First-principles data

GeSi7 (space group Cm, monoclinic), (010) in-plane biaxial strain of +1.6%; r²SCAN; a: 13.02 Å; unit-cell edge length b: 3.840 Å; lattice constant c: 6.798 Å; ρ: 2.672 g/cm3; average distance from each atom to its closest neighbor: 2.374 Å; shortest Ge–neighbor distance in the first coordination shell: 2.398 Å
C20H24N4O10 (space group P-1, triclinic), at p = 1.5 GPa; rVV10 (remark: doubtful: the cell isn't fully relaxed); hole conductivity effective mass (directional harmonic mean): 4.018 m_0
Ba6Mn2N6O (space group R-3, rhombohedral); HSE; net magnetic moment μ: 0.1 μB per atom
Ta3W2Mo3 (space group Imm2), +1% biaxial strain in the (010) plane; PET-MAD-S 1.6 (machine-learned potential); volume: 17 Å³/atom
HfVS2Se2 (space group P-3m1, trigonal); HSE; net magnetic moment μ: 0.2 μB per atom
C10H24Cu2N4O8 (space group P-1, triclinic), at p = 8 GPa; rVV10 (remark: not the ground state); net magnetic moment μ: 0.0 μB per atom
InSnS3 (space group C2/m, monoclinic); r²SCAN+D3(BJ); ρ: 4.446 g/cm3; average distance from each atom to its closest neighbor: 2.460 Å; a: 12.64 Å; unit-cell edge length b: 3.820 Å; lattice constant c: 10.20 Å; lattice angle β of the conventional cell: 91.81 deg
Sr2VGeO6 (space group Fm-3m, cubic), sheared by +0.75% between the [001] and [110] axes; PET-OMat-S (machine-learned potential); strain energy: -2.882 meV/atom; stress in shear: 0.649 GPa